Q: What does LDA+SOC give for cubic Te (tellurium) [Pm-3m, no. 221] (3 GPa)?
A: The calculated VBM–CBM gap is 0.00 eV.
In the lab, Te (trigonal) at ambient pressure shows a band gap of 0.32 eV (low (cryogenic) temperature).

Task: estimate the DFT (PBEsol) result for CdTaO3 [Pm-3m].
Answer: density of states N(E) averaged over approximately EF ± 0.2 eV 0.373 states/eV per atom

Q: What does DFT (PBEsol) give for 211 MAX phase Nb2AlC?
A: The density of states N(E) averaged over approximately EF ± 0.2 eV is 0.404 states/eV per atom.

Q: What does DFT (LDA) give for Co2C [Pnnm] (+4.5% shear strain between [001] and [010])?
A: The density of states N(E) averaged over approximately EF ± 0.2 eV is 0.891 states/eV per atom, the strain-induced change in total energy is 5.767 meV per atom and the shear stress component is 4.708 GPa.

Q: What does DFT (PBEsol) give for monoclinic TiTaRu2 [P2/m, no. 10] (remark: doubtful: it includes the strain energy of another functional's geometry)?
A: The formation enthalpy is -0.15 eV per atom.

Task: estimate the DFT (PBEsol) result for beta-Cu2HgI4 [I-42m] (-2.4% biaxial strain in the (100) plane).
Answer: electron band mass 0.16 m0

Task: estimate the DFT (PBE) result for Y2CuGa8 [P4/mmm] (+0.5% uniaxial strain along [100]).
Answer: density of states N(E) averaged over approximately EF ± 0.4 eV 0.386 states/eV per atom, strain-induced change in total energy 0.083 meV per atom and σ (uniaxial, tension positive) 0.399 GPa

Q: What does MACE-MPA-0 (machine-learned potential) give for monoclinic Ag3Pd3Sn2 [Pm, no. 6] (remark: doubtful: it relaxed to a cell whose proportions differ from the given one's by over 8%)?
A: The frequency of the lowest Γ-point optical mode (negative values denote imaginary frequencies) is 26.49 cm^-1.